DFT results

Within DFT (r2SCAN), O vacancy with added H near the amorphous HfO2/amorphous InGaZn4O7 interface (d_int = 1.0 Å (in a-HfO2, from interface #1)) (remark: one site in one model; the defect moves or rebonds away from this site; a lower structure may be missing; the passivant doesn't stay bonded at the defect; includes a wider rearrangement of the stack; its depth differs with its charge; not checked against measurements) is found to have a passivation reaction energy (negative if exothermic) exchanging atoms with H2 molecules (Fermi level at mid-gap of amorphous InGaZn4O7) of -1.23 eV.
the decomposition of adsorbed CH2C(C)CH2 to adsorbed CH2CC and CH2 over the Mo/N-terminated (001) surface of β-Mo2N was studied in optB88-vdW//rev-vdW-DF2 (remark: the same calculation in rev-vdW-DF2 missed its lab check; the program warned about an electronic state), where its activation barrier from the adsorbed reactant equals 1.58 eV.
the bond-breaking step that turns adsorbed CH3NH2 into adsorbed CH2NH2 plus hydrogen adatom on Al/Ni-terminated NiAl(110) was studied in harmonic transition-state theory on optB88-vdW//rev-vdW-DF2 (remark: the same calculation in rev-vdW-DF2 missed its lab check on barriers), where its log10 of the forward rate constant in s⁻¹ (200 °C) equals -2.4, its log10 of the forward rate constant in s⁻¹ (300 °C) equals 0.2, its log10 of the forward rate constant in s⁻¹ (400 °C) equals 2.0, its log10 of the backward rate constant in s⁻¹ (300 °C, per site at unit coverages) equals 5.9 and its log10 of the reaction probability per collision from the gas (300 °C) equals -7.3.
the gas-phase dissociation SbEt → Sb + C2H5 was studied in CCSD(T)//ωB97X-D3(BJ) (remark: not checked against measurements), where its bond dissociation energy at 0 K equals 1.83 eV.
Within DFT (r2SCAN), an O atom (neighbours Ga at 1.87 Å (which has 4 O), Ga at 1.88 Å (3 O), Zn at 2.08 Å (4 O), Zn at 2.23 Å (5 O); 3.48 Å from the defect) at an O vacancy holding one H (charge 0; as H on metal; the missing O was bonded to 3 Ga; nearest metals Ga at 1.7 Å, Ga at 2.2 Å, Ga at 2.4 Å, Ga at 3.1 Å and Zn at 3.5 Å) in amorphous Ga-Zn oxide (Ga:Zn = 5:1) (remark: not checked against measurements; a learned potential made the glass; this form is never the stable one in HSE06) is found to have an isotropic ¹⁷O hyperfine coupling of -100 MHz, a principal ¹⁷O hyperfine value (smallest in size) of -88.0 MHz, a principal ¹⁷O hyperfine value (middle in size) of -89.0 MHz and a principal ¹⁷O hyperfine value (largest in size) of -122 MHz.
Within transition-state theory on optB88-vdW//r2SCAN+rVV10, the reaction Hf(NMe2)4 → C8H23HfN4* + H* (by C-H scission; Hf(NMe2)4 = tetrakis(dimethylamido)hafnium) at a full inhibitor layer of ethanethiol (bound by EtSH → C2H5S* + ½ H2; 6.3 per nm²) on pristine Ru(0001) (1.57 nm² supercell, gas pressure 10 Pa) (remark: not checked against measurements; with estimated vibrations) is found to have a Arrhenius activation energy of the reaction from the adsorbed state (250 °C) of 2.60 eV, a log10 of the rate constant of the reaction from the adsorbed state in s⁻¹ (250 °C) of -16.5 and a log10 of the reaction probability per collision (250 °C) of -29.2.
Within r2SCAN+rVV10, the band of the rock of AsH2 bonded to Si (mixed with the bend of SiH bonded to three Si; one mode per cell) at the reacting site after the step AsH3(g) → AsH2* + H* (at two bonded surface atoms (bare Si and bare Si)) on otherwise H-covered Si(110) (1.3 nm² cell) (remark: the product may have lower forms) is found to have a share of the named motion in the band of 63 %.
Within DFT (r2SCAN), a Zn atom (neighbours O at 1.96, 1.97, 1.98 and 2.01 Å; nearest metal Zn at 2.89 Å; 5.02 Å from the defect) at an O vacancy (charge +1; the missing O was bonded to 2 In and 1 Ga; nearest metals Ga at 1.9 Å, In at 2.0 Å, In at 2.5 Å, Ga at 3.3 Å and In at 3.7 Å) in InGaZnO4 (amorphous, low density, 4.75 g/cm³) (remark: not checked against measurements; a learned potential made the glass; the isotropic part lacks core polarization; this form is never the stable one in HSE06) is found to have an isotropic ⁶⁷Zn hyperfine coupling of 11.5 MHz, a principal ⁶⁷Zn hyperfine value (smallest in size) of 10.7 MHz, a principal ⁶⁷Zn hyperfine value (middle in size) of 10.8 MHz and a principal ⁶⁷Zn hyperfine value (largest in size) of 13.0 MHz.
Within B2GP-PLYP-D3(BJ)//ωB97X-D3(BJ), the gas-phase dissociative ionization e⁻ + ZrCp(NH2)3 → ZrCp(NH2)2 + NH2⁺ + 2 e⁻ (remark: not checked against measurements) is found to have a thermochemical threshold energy at 0 K of 15.13 eV.
breakdown of CH3NH already adsorbed on Al/Rh-terminated RhAl(110) into CH3* and NH* was studied in optB88-vdW//rev-vdW-DF2 (remark: not checked against measurements), where its reaction energy (each species adsorbed separately) equals -0.09 eV.
Within ωB97M-V//r2SCAN+rVV10, the reaction Ru(chd)(CO)3 → Ru(chd)(CO)2* + CO (neutral ligand's displacement; chd = 1,3-cyclohexadiene) on α-cristobalite SiO2(101) with 4.9 Q3 silanols (single Si-OH) per nm² (1.63 nm² simulation cell) (remark: not checked against measurements) is found to have an activation barrier (from the adsorbed state) of 1.42 eV, a transition-state energy (relative to the separated reactants) of 0.76 eV, a reverse barrier (from the adsorbed products) of 0.32 eV and an overall barrier (largest rise from any state to a later one, desorption included) of 1.42 eV.
Within transition-state theory on optB88-vdW//r2SCAN+rVV10, tricarbonyl(2,3-dimethylbutadiene)ruthenium adsorbed on a full inhibitor layer of butanethiol (bound by BuSH → C4H9S* + ½ H2; 5.6 per nm²) on bare TiN(100) (1.78 nm² cell) (remark: not checked against measurements; its electronic state is in doubt; the reference layer relaxed to a lower form; with estimated vibrations) is found to have a log10 of the rate constant of molecular desorption in s⁻¹ (150 °C) of 12.4.
Within scalar-relativistic r2SCAN, an isolated neutral F–Ta atom pair (collision: head-on, energy: CM frame, electronic state: lowest found) (remark: not checked against measurements; lacks spin-orbit coupling, which matters here) is found to have a distance of closest approach (at 1 eV) of 1.375 Å, a distance of closest approach (at 3 eV) of 1.338 Å, a distance of closest approach (at 10 eV) of 1.246 Å, a distance of closest approach (at 30 eV) of 1.099 Å and a distance of closest approach (at 100 eV) of 0.888 Å.
the gas-phase reaction Al(C2H5)2(hfac) → Al(CF2C(O)CHC(CF3)O)(C2H5) + CH3CH2F (hfac: hexafluoroacetylacetonate) was studied in r2SCAN+rVV10//PBE0-D3(BJ) (remark: not checked against measurements), where its reaction enthalpy at 298 K equals 120.5 kJ/mol.
Within r2SCAN ΔSCF on r2SCAN+rVV10 geometries, a C atom (bonded to 3 H and N; C-N 1.44 Å; one of 2 alike) of intact adsorbed Ti(NMe2)4 on clean (110) surface of RuAl (at a coverage of 1.00/nm²) (remark: not checked against measurements) is found to have a core-level C 1s binding-energy shift (relative to C bonded to 3 H and N in gaseous Ti(NMe2)4, after adding the adsorbate-free surface's work function) of -0.57 eV, an initial-state part of the C 1s shift (relative to C bonded to 3 H and N in gaseous Ti(NMe2)4, after adding the adsorbate-free surface's work function) of 1.94 eV and a final-state (screening) part of the C 1s shift (relative to C bonded to 3 H and N in gaseous Ti(NMe2)4, after adding the adsorbate-free surface's work function) of -2.51 eV.
Sc-substituted AlN (layered hexagonal, no buckling allowed, 50 cation% Sc in total, packed plane by plane into adjoining basal planes) (Al24Sc24N48 cell at its equilibrium lattice parameters) was studied in HSE06 on r2SCAN+rVV10 geometries (remark: this method missed its lab check), where its calculated band gap (counting any defect levels) equals 3.05 eV.
Within DFT (LDA), Bi/Na-substituted SrTiO3 in the perovskite structure (1 Sr-site Bi and 1 Sr-site Na per 4 f.u.) (unstressed, most stable arrangement identified, Pm space group, pseudo-cubic notation with a ≤ b ≤ c) (remark: not checked against measurements) is found to have a lattice constant a of 3.833 Å, a lattice constant b of 3.844 Å, a lattice constant c of 3.869 Å, a volume per formula unit of 57.01 Å³, a mean bond angle at the anions that join octahedra of 162.3 degrees and a largest deviation of a cell angle from 90° of 0.4 degrees.
O-atom loss on electron ionization of gaseous AsOCl (products: AsCl⁺ + O + 2 e⁻) was studied in ωB97M-V//ωB97X-D3(BJ) (remark: not checked against measurements), where its thermochemical threshold energy at 0 K equals 13.99 eV.
Within transition-state theory on optB88-vdW//r2SCAN+rVV10, the reaction N-H* + HfCp2Me2 → N-Hf(C5H5)2Me* + CH4 (HfCp2Me2 = bis(cyclopentadienyl)dimethylhafnium) at a full inhibitor layer of acetylacetone (enol) (bound by Hacac + NH2* → C5H7O2* + NH3; 3.4 per nm²), less one molecule per cell, on NH2/NH-terminated amorphous Si3N4 (4.3 NH2/nm², 4.3 NH/nm²) (1.16 nm² supercell, gas pressure 10 Pa) (remark: not checked against measurements; its edge-sharing tetrahedra may be unusually reactive; one patch of a glass that a learned potential made; the slab has a lower form; with estimated vibrations) is found to have a log10 of the net rate per site in s⁻¹, ignoring competing reactions (150 °C) of -23.9, a log10 of the net rate per site in s⁻¹, ignoring competing reactions (250 °C) of -19.9 and a log10 of the net rate per site in s⁻¹, ignoring competing reactions (350 °C) of -17.2.
Within optB88-vdW//rev-vdW-DF2, HN(CH3)2 adsorbed on the N-terminated (10-11) surface of ε-TaN (remark: the same calculation in rev-vdW-DF2 missed its lab check) is found to have an adsorption energy (negative if bound) of -2.00 eV and a formation energy (against CH4(g), NH3(g) and H2(g)) of -0.13 eV.
An In atom (bonded to 5 O; 3.83 Å from the defect) at an O vacancy holding two H (charge 0; as two H on metals; the missing O was bonded to 3 In; nearest metals In at 1.7 Å, In at 2.3 Å, In at 2.3 Å, In at 3.1 Å and In at 3.6 Å) in amorphous mixed oxide of indium, gallium and zinc in the atomic proportions 10:1:1 was studied in DFT (r2SCAN) (remark: such values missed their lab check, which had only other elements; a learned potential made the glass), where its quadrupole coupling C_Q of ¹¹⁵In equals -281 MHz and its field-gradient asymmetry η equals 0.38.
Within PBEsol on rescaled r2SCAN geometries, an unsupported Ø 0.94 nm nanowire with [111] axial orientation, made of molybdenum (space group #229) (longitudinal transport at 300 K, 12 atoms per period) (remark: not checked against measurements; functionals differ widely on its moments; the k-mesh may miscount a channel) is found to have a ballistic conductance (Fermi level shifted by -0.2 eV) of 11.9 G₀, a ballistic conductance (Fermi level shifted by -0.1 eV) of 11.5 G₀, a ballistic conductance (Fermi level shifted by +0.1 eV) of 12.4 G₀ and a ballistic conductance (Fermi level shifted by +0.2 eV) of 15.2 G₀.
Within DFT (r2SCAN), Ir_i in cubic gallium monoarsenide (M_tot = 2 μ_B at q = +1, M_tot = 1 μ_B at q = 0, metastable state at q = +1) (remark: the spin is unsure; from an extrapolated curve; such barriers missed their lab check, and real ones can be far lower) is found to have a classical capture barrier from the configuration-coordinate curves (hole capture at charge 0) of 0.00 eV and a Marcus capture barrier (hole capture at charge 0) of 0.00 eV.
Within DFT (PBEsol), a 6-atom Cu cluster on bare ZrN(100) (unreacted with the surface) (remark: the same calculation in r2SCAN+rVV10 missed its lab check; the flat form isn't level) is found to have an energy of the heaped or upright form less the flat-lying form of -0.40 eV.